First-principles data

| Formula | Space group | System | Theory | Remark | Highest zone-center phonon [cm-1] |
|---|---|---|---|---|---|
| In$_3$AlP$_2$Sb$_2$ | Cm | - | r²SCAN | without LO-TO splitting | 346 |
| YCuAl$_5$ | P4/mmm | - | HSE | without LO-TO splitting | 351 |
| FeB-type ZrSi | - | - | PET-OMAD-S (machine-learned potential) | without LO-TO splitting | 392 |
| HgBeZn2S2Se2 | P2 | [001], [010] shear strain component = +4.5% | r²SCAN | without LO-TO splitting | 473 |
| CaAg3B | P-6m2 | - | MACE-MPA-0 (machine-learned potential) | without LO-TO splitting | 311 |
| Ti$_2$Cr | Cmcm | at 2 GPa | GGA-PBEsol | without LO-TO splitting | 274 |
| HfZrN$_2$ | P6$_3$/mmc | - | optPBE-vdW | without LO-TO splitting | 570 |
| SnI$_2$ | P3m1 | - | rVV10 | without LO-TO splitting | 143 |